First-principles data

AgF (space group P6_3/mmc, #194)
functional: r2SCAN
B/G: 6.14
vl: 3.44 km/s
sound velocity vT (shear mode): 1.26 km/s
mean acoustic wave velocity: 1.43 km/s
θ_Debye: 176 K
κph,min: 0.57 W/(m K)

CaPd6Pt6 (space group Immm)
functional: r2SCAN
Pt–Pt nearest-neighbor distance: 2.64 Å
shortest Pd–Pt distance: 2.65 Å
Pd–Pd nearest-neighbor distance: 2.73 Å
shortest Ca–Pd distance: 3.12 Å

LaMg3In2 (space group C2/m, #12)
functional: r2SCAN
E_form: -0.36 eV/atom

Zn3V2TeO10 (space group P2_1/c, #14)
functional: r2SCAN
conduction-band density-of-states effective mass: 4.7 mₑ
effective density of states at the conduction band edge at 300 K: 2.6e+20 per cm³
energy separation between the two lowest conduction bands: 0.00 eV
mh: 4.0 mₑ
effective hole mass for density of states calculations: 3.6 mₑ
VB effective density of states at 300 K: 1.7e+20 per cm³

VRuB (space group P-62m, #189)
functional: r2SCAN
shortest Ru–B distance: 2.16 Å
shortest V–B distance: 2.38 Å

Ba2Ir3O8 (space group C2/m)
functional: r2SCAN shifted to the HSE06 gap
long-wavelength refractive index: 2.82
high-frequency dielectric constant: 7.94
RI at 589 nm: 2.16
long-wavelength birefringence: 1.027
Δn at 589 nm: 0.686
energy at which direct absorption first reaches 1 per micrometre: 1.39 eV

CrVSe3 (space group R-3, #148)
functional: r2SCAN
μ_0M_s: 0.58 T
spin polarization at the Fermi level: 98 %

KNa2SmI6 (space group R3, #146)
functional: HSE06
remark: 4f levels left out
calculated direct band gap: 4.46 eV
calculated SOC-corrected band gap: 4.05 eV
calculated direct band gap with SOC: 4.12 eV

SrPt3P (space group Cmcm, #63)
functional: r2SCAN
ρλ product along the least favorable axis: 32.8 ×10⁻¹⁶ Ω m²

Ca6Ag5Sb (space group Immm, #71)
functional: r2SCAN
DOS(EF) (with SOC): 0.45 per eV per atom

Ac2CuUS6 (space group C2/m)
functional: r2SCAN
conduction-band density-of-states effective mass: 6.7 mₑ
effective density of states at the conduction band edge at 300 K: 4.3e+20 per cm³
ΔE to next CB (same spin): 0.01 eV
mh: 3.8 mₑ
effective hole mass for density of states calculations: 4.1 mₑ
VB effective density of states at 300 K: 2.1e+20 per cm³

Gd3AlO (space group Pm-3m, #221)
functional: r2SCAN
real dielectric function ε1(633 nm): -7.2
Im(ε) at 633 nm: 22

C11H16Cl3N5Pd (space group P-1, #2)
functional: r2SCAN+rVV10 shifted to the HSE06 gap
refractive index at 589 nm in a direction 32° from the b axis: 1.62
index of refraction at 17° to the a-axis for a wavelength of 589 nm: 1.87
principal refractive index at 589 nm (axis inclined 52° to c): 1.95

C13H15ClO7 (space group P1, #1)
functional: r2SCAN+rVV10
shortest H–O distance: 0.97 Å
shortest C–H distance: 1.08 Å
shortest C–O distance: 1.24 Å
C–C nearest-neighbor distance: 1.34 Å
shortest C–Cl distance: 1.81 Å

La4GeSb2Se (space group P2/m, #10)
functional: r2SCAN+rVV10
opaque-surface solar absorptance α_sol: 63 %
T_lum (film thickness 10 nm): 45 %
width of the hyperbolic region: 0.00 eV
average interband contribution to Im(ε) in the 800–2500 nm range: 14

Ba2ZnSnSe5 (space group Cmc2_1, #36)
functional: r2SCAN+rVV10
Sn 5p orbital occupancy per atom: 2.0
Se 4p orbital occupancy per atom: 5.0
mean energy of the filled selenium 4p states measured from the valence band edge: -1.83 eV

Zr3Ag2Zn (space group P4/mmm, #123)
functional: r2SCAN
E_form: -0.09 eV/atom

VRh6Al (space group P4/mmm)
functional: r2SCAN
compression modulus: 260 GPa

LaYGeCl2 (space group P3m1, #156)
functional: r2SCAN+rVV10
shortest Y–Cl distance: 2.84 Å
shortest Y–Ge distance: 2.91 Å
shortest La–Cl distance: 2.94 Å

Cs2Np3O8(SeO3)2 (space group P-1, #2)
functional: r2SCAN
energy above hull (E_hull): 0.0 meV per atom
atomisation energy per atom: 5.18 eV/atom
crystal density: 5.53 g/cm^3
DFT+SOC formation energy: -2.371 eV/atom

Na2Np2VS6 (space group C2/m, #12)
functional: r2SCAN
hole mass along an axis tilted 17° from [10−1]: 6.4 mₑ
b-axis hole effective mass: 6.5 mₑ
hole mass along an axis tilted 14° from [101]: 12 mₑ

Rb2MnSnSe4 (space group Fddd, #70)
functional: r2SCAN+rVV10
EFG tensor eigenvalue Vzz for Rb: 2.39 ×10²¹ V/m²
Rb quadrupolar asymmetry parameter ηQ: 0.97
Rb quadrupolar coupling constant CQ (absolute value): 7.73 MHz
highest zero-field quadrupole resonance frequency of the Rb nuclei: 4.43 MHz
EFG tensor eigenvalue Vzz for Mn: -0.47 ×10²¹ V/m²
Mn quadrupolar asymmetry parameter ηQ: 0.24

BaCoSi2 (space group Pmmn, #59)
functional: r2SCAN
reflectivity (450 nm): 35 %
reflectivity (550 nm): 44 %
reflectivity (633 nm): 53 %
reflectivity (650 nm): 53 %

Ag2Ta2O7 (space group Fd-3m, #227)
functional: r2SCAN
abs(m_spin) on Ag (SOC): 0.41 μ_B
spin contribution to the total magnetic moment with SOC: 1.97 μB per formula unit

Rb3LiZn2F9 (space group P-3m1, #164)
functional: r2SCAN
net spin moment: 0.07 Bohr magnetons per atom

In2S3 (space group R-3c)
functional: r2SCAN
Bader volume averaged over In sites: 15.7 Å^3
Bader volume averaged over S sites: 26.7 Å^3

Rb3Sr3IrO8 (space group R-3m, #166)
functional: r2SCAN
EFG tensor eigenvalue Vzz for Rb: -11.1 ×10²¹ V/m²
Rb quadrupolar asymmetry parameter ηQ: 0.70
Rb quadrupolar coupling constant CQ (absolute value): 35.8 MHz
highest zero-field quadrupole resonance frequency of the Rb nuclei: 19.3 MHz
EFG tensor eigenvalue Vzz for Sr: 15.1 ×10²¹ V/m²
Sr quadrupolar asymmetry parameter ηQ: 0.71

Zr2I3Br3 (space group P-62m)
functional: r2SCAN+rVV10 shifted to the HSE06 gap
energy at which direct absorption first reaches 10 per micrometre: 1.39 eV
photovoltaic efficiency limit of a 0.5 μm film from direct optical transitions: 19.8 %

KCaCuH4 (space group P2_1/m, #11)
functional: r2SCAN
calculated bandgap: 2.93 eV

Ti2NbS6 (space group C2/m)
functional: r2SCAN+rVV10
EFG tensor eigenvalue Vzz for Ti: -2.50 ×10²¹ V/m²
Ti quadrupolar asymmetry parameter ηQ: 0.16
Ti quadrupolar coupling constant CQ (absolute value): 14.9 MHz
highest zero-field quadrupole resonance frequency of the Ti nuclei: 3.19 MHz
EFG tensor eigenvalue Vzz for Nb: -5.67 ×10²¹ V/m²
Nb quadrupolar asymmetry parameter ηQ: 0.28

chalcopyrite AgInS2 (space group I-42d, #122)
functional: r2SCAN
G-modulus: 14.9 GPa
Young's modulus of elasticity: 41.2 GPa
Poisson coefficient: 0.38
crystal density: 4.83 g/cm^3
K: 58.9 GPa
universal elastic anisotropy (AU): 1.2
expt.: density 5 g/cm³ (chalcopyrite, low-temperature form), bulk modulus 54.1 GPa (chalcopyrite)

Hf3NiRh2Ga2Al (space group Amm2)
functional: r2SCAN
ρλ product along the least favorable axis: 43.1 ×10⁻¹⁶ Ω m²